Calculated properties

Crystal & Symmetry & Theory & Remark & Lowest zone-centre optic mode frequency (negative when imaginary) [cm^-1] \\
\hline
SrPd2Sb & Pnma, No. 62 & DFT-PBEsol & - & -44.68 \\
Au2Ga5 & C2/c, No. 15 & DFT (r2SCAN) & - & -28.99 \\
PtAg3 & I4/mmm, No. 139 & DFT-PBEsol & - & 116.4 \\
HfIrAl2 & Cmcm, No. 63 & PET-OMat-S (machine-learned potential) & - & 90.50 \\
Nb5Bi & Cmmm, No. 65 & PET-MAD-S 1.6 (machine-learned potential) & - & 67.61 \\
HfZr2Ru3 & P-3m1, No. 164 & PET-MAD-S 1.6 (machine-learned potential) & - & 76.17 \\
ZrPbO4 & I41md, No. 109 & DFT-PBEsol & - & 42.52 \\
Pd3AgCu2 & P-3m1, No. 164 & PET-OMAD-S (machine-learned potential) & - & 49.82 \\
Zr3FeCu & C2/m, No. 12 & PET-OMat-S (machine-learned potential) & doubtful & 75.05 \\
BaPdCuGa2 & P4/nmm, No. 129 & PET-OMat-S (machine-learned potential) & - & 54.21 \\
YSc4AlN6 & C2/m, No. 12 & PET-OMat-S+D3(BJ) (machine-learned potential) & - & -135.7 \\
FePd5Cu6 & Immm & MACE-MPA-0 (machine-learned potential) & - & 78.26 \\
V3Mn2Al2 & R-3m & PET-OMat-S (machine-learned potential) & - & 185.2 \\
Y4Ir2Pd & R-3m, No. 166 & PET-MAD-S 1.6 (machine-learned potential) & - & 70.98 \\
VNi5 & C2/m & DFT-PBEsol & - & 183.1 \\
Sr2Au2Bi & Cmmm, No. 65 & PET-OMat-S (machine-learned potential) & - & 45.48 \\
Co2PtNi & I4/mmm, No. 139 & DFT-PBEsol & - & 161.7 \\
TiCo6Si6 & P6/mmm, No. 191 & MACE-MPA-0 (machine-learned potential) & - & -60.52 \\
RhZnSb & F-43m, No. 216 & DFT-PBEsol & - & 147.2 \\
Cs2TcBr4I2 & I4/mmm, No. 139 & DFT-PBEsol & - & 32.65 \\
FePt5 & P-62m & SevenNet-0 (machine-learned potential) & - & 54.44 \\
MgRu2Al3 & P4/mmm, No. 123 & SevenNet-l3i5 (machine-learned potential) & - & 85.03 \\
Ir3Rh3Pt & R-3, No. 148 & DFT-PBEsol & - & 116.3 \\
Au5Ag4Ge & P4/mmm, No. 123 & DFT-PBEsol & - & 18.43 \\
IrGe2 & Fm-3m, No. 225 & PET-OMAD-S (machine-learned potential) & - & 168.5 \\
In3Al2P4As & Imm2, No. 44 & PET-MAD-S 1.6 (machine-learned potential) & - & 55.39 \\
Ti2Ta2C3 & C2/m, No. 12 & DFT-PBEsol & - & 146.7 \\
AuZn2Ga & P4/mmm, No. 123 & DFT-PBEsol & - & 66.33 \\
Mn3Si & Pmmn & PET-OMat-S (machine-learned potential) & - & 99.62 \\
Cs3K2AgSb2 & R-3m, No. 166 & DFT-PBEsol & - & 34.50 \\
Al2VO5 & Cmcm, No. 63 & MACE-MPA-0 (machine-learned potential) & - & 142.8 \\
Pt4Pd5Zn4 & I4/m, No. 87 & PET-OMat-S (machine-learned potential) & - & 46.65 \\